Simulation summary

crystal, space group, case, method, remark, result, experiment
tetragonal RbK₂ReO₄, "I4̄, #82", ε_biax = -0.8% in the (001) plane, LC-ωPBE, -, calculated lowest direct bandgap 9.257 eV; strain-induced change in total energy 0.557 meV/atom; avg. in-plane stress (+ = tension) -0.585 GPa, -
tetragonal ordered AlAs₀.₅Sb₀.₅, "I4̄2d, #122", -, mTASK, -, calculated lowest direct bandgap 2.385 eV, -
PbCl4, I-42m, at 4.5 GPa, HSE06+D3, -, calculated lowest direct bandgap 2.718 eV, -
cubic Hf₃SnO₈, "P4̄3m, #215", lattice parameters set to Hf₃GeO₈ values, HSE06, -, calculated lowest direct bandgap 6.096 eV, -
α-Bi₂SeO₅, "Aem2, #39", -, HISS+SOC, -, calculated lowest direct bandgap 4.276 eV, -
tetragonal LiZn₂GaSe₄, "I4̄2m, #121", -, HSE06, -, calculated lowest direct bandgap 2.723 eV; orientationally averaged effective hole mass (harmonic average) 0.446 m_e, -
TeSeO6, R-3, +2.4% uniaxial strain along [0001], GW (G0W0@HSE06), -, calculated lowest direct bandgap 3.080 eV, -
In2AsBi, I-42d, -, r²SCAN+SOC, doubtful: the gap is so narrow that the bands may be crossed or inverted, calculated lowest direct bandgap 0.038 eV, -
tetragonal Sr₄CdS₅, "I4/mmm, #139", -, evGW@r²SCAN, -, calculated lowest direct bandgap 3.333 eV, -
4H-SiC, P63mc, +4.5% shear strain between [0001] and [1-100], LDA, -, calculated lowest direct bandgap 3.203 eV, "unstrained SiC (3C, F-43m): smallest direct gap 6.0 eV (298 K)"
triclinic Sr₄ZrPb₃O₁₂, "P1̄, #2", ε_biax = +1.6% in the (010) plane, HISS, -, calculated lowest direct bandgap 2.596 eV, -
rhombohedral CsSbCl₆, "R3̄, #148", ε_biax = -1.2% in the (0001) plane, HSE06, -, calculated lowest direct bandgap 3.477 eV, -
rhombohedral FrKI₂, "R3̄m, #166", ε_biax = -3% in the (0001) plane, LDA, -, calculated lowest direct bandgap 3.237 eV, -
orthorhombic BeZn₃S₂Se₂, "Cmm2, #35", ε_biax = +1% in the (001) plane, DD-PBE0, -, calculated lowest direct bandgap 3.357 eV, -
rock-salt CaO, Fm-3m, at 8 GPa, CAM-B3LYP, -, calculated lowest direct bandgap 8.987 eV, "CaO (NaCl structure, Fm-3m) at ambient pressure: smallest direct gap 6.88 eV (2 K, at X)"
tetragonal LaBiCu₂O₂Te₂, "P4mm, #99", -, WC, doubtful: the gap is so narrow that the bands may be crossed or inverted, calculated lowest direct bandgap 0.154 eV, -